Calculated properties

According to r²SCAN, a (101)-oriented CaNi₄Sn₂ surface (I4/mcm, no. 140) (Ni-terminated, with Sn beneath) has a surface energy γ of 1.35 J m⁻².
According to r²SCAN, a (130)-oriented BaAl₂Si₃O₄N₄ surface (Cmc2₁, no. 36) (AlON₂-terminated, with Si beneath) has a surface energy γ of 1.72 J m⁻².
At the r²SCAN level, a (111)-oriented Hg₂GeO₄ surface (Fddd, no. 70) (Hg-terminated, with O beneath) shows a surface energy γ of 0.63 J m⁻².
At the r²SCAN+rVV10 level, a (101)-oriented Sn₃Te₂S surface (Immm, no. 71) (Sn-terminated, with Te beneath) shows a surface energy γ of 0.37 J m⁻².
At the r²SCAN level, a (001)-oriented Ba₂Cu₂CoO₂S₂ surface (I4/mmm, no. 139) (terminated by half a plane of Cu, with S beneath) shows a surface energy γ of 0.83 J m⁻².
According to r²SCAN, a (100)-oriented Y₃Ag₂Au surface (P4/mmm, no. 123) (terminated by half a plane of Y, with Ag₂Au beneath) has a surface energy γ of 1.34 J m⁻².
According to r²SCAN, the (31-2) surface of Bi2MgO4 (C2/m) (ending in Bi over O) has a surface energy γ of 0.47 J m⁻².
At the r²SCAN level, a (001)-oriented NbNiP₂ surface (Pnma, no. 62) (P-terminated, with Ni beneath) shows a surface energy γ of 1.47 J m⁻².
According to r²SCAN+rVV10, a (100)-oriented C₄H₅CdN₂O₄P surface (P2₁/c, no. 14) (terminated by H (out of CHN), with CN (out of CHN) and C₂H₂ beneath) has a surface energy γ of 0.13 J m⁻².
According to r²SCAN, a (10-10)-oriented NaBeAs surface (P6₃/mmc, no. 194) (terminated by half a plane of Na, with BeAs beneath) has a surface energy γ of 0.91 J m⁻².
At the r²SCAN level, a (10-10)-oriented Ba₁₀Al₃Ge₇ surface (P6₃/mcm, no. 193) (terminated by 2 Ge, with 2 Ba beneath) shows a surface energy γ of 0.63 J m⁻².
According to r²SCAN, a (100)-oriented TlF₃ surface (Pnma, no. 62) (F-terminated, with 2 F, Tl and F beneath) has a surface energy γ of 0.69 J m⁻².
According to r²SCAN, a (100)-oriented Pt₃In₇ surface (Im-3m, no. 229) (terminated by half a plane of In, with PtIn₄ beneath) has a surface energy γ of 1.17 J m⁻².
At the r²SCAN level, a (10-11)-oriented SrCaCu₂As₂ surface (P-3m1, no. 164) (terminated by half a plane of Ca, with Cu beneath) shows a surface energy γ of 0.94 J m⁻².
According to r²SCAN, a (130)-oriented HfTa₂P surface (Cmcm, no. 63) (P-terminated, with Hf beneath) has a surface energy γ of 2.42 J m⁻².
According to r²SCAN+U, the (01-1) surface of Cs2Ni(NO3)4 (P-1) (ending in O over O and 2 Cs) has a surface energy γ of 0.13 J m⁻².